compound  space group  functional  remark  formation energy [eV per atom]
BeSiP2  P-6m2  DFT (PBE)  doubtful: it includes the strain energy of another functional's geometry  0.41